Lu3Ga4Al5 [P4/mmm] by r2SCAN => net spin moment 0.00 μB per atom